DFT results

IrO₂ (space group P4₂/mnm), rutile-type, (001)[010] shear, all other stress components relaxed by RPBE -> true shear stress at a shear strain of 21% 22.5 GPa, true shear stress at a shear strain of 24.5% 26.0 GPa, true shear stress at a shear strain of 28% 29.3 GPa, true shear stress at a shear strain of 31.5% 32.2 GPa, true shear stress at a shear strain of 35% 34.4 GPa, true shear stress at a shear strain of 36.8% 35.1 GPa
AlAs (space group F-43m), in shear on (111) along [-1-12], other stresses relaxed by RPBE -> true shear stress at a shear strain of 1.4% 0.47 GPa, true shear stress at a shear strain of 3.5% 1.20 GPa, true shear stress at a shear strain of 7% 2.51 GPa, true shear stress at a shear strain of 10.5% 3.89 GPa, true shear stress at a shear strain of 14% 5.33 GPa, true shear stress at a shear strain of 17.5% 6.76 GPa